First-principles data

α-quartz SiO2 (P3221), N on O's site next to interstitial Cu, charge +2, C1 symmetry; DFT-r2SCAN; average distance between the defect N atom and 2 neighboring Si atoms: 1.757 Å; net spin magnetic moment: 2 μB
gas-phase dissociative ionization e⁻ + BMe2(OAc) → BMe(OAc)⁺ + CH3 + 2 e⁻; ωB97M-V//ωB97X-D3(BJ) (remark: not checked against measurements); thermochemical onset at 0 K: 9.93 eV
unsupported (010) nanosheet comprising 6 cationic layers of orthorhombic Pca21-Hf0.5Zr0.5O2, polarization along c, alternating Hf and Zr planes, 1 O per 27 Å² cell on each surface replaced by 2 Cl each; one-shot HSE06 on r2SCAN+rVV10 orbitals and geometries (remark: this method missed its lab check; the k-mesh can miss a band edge); ionisation potential from the bulk valence band maximum averaged over the two faces: 9.64 eV
bcc W(110) / 4 atomic planes of hcp Ti(0001) / fcc Cu(111) junction, stacking sequence from the bottom, 10:9:12 surface-cell match, coherency strain at most 2.2%, relative azimuthal rotation of close-packed rows between neighbours 0° then 29°; DFT-r2SCAN (remark: an idealized interface); interfacial separation between Ti and the overlying Cu: 2.25 Å; smallest Ti–Cu nearest-neighbour separation across the upper Ti/Cu interface: 2.49 Å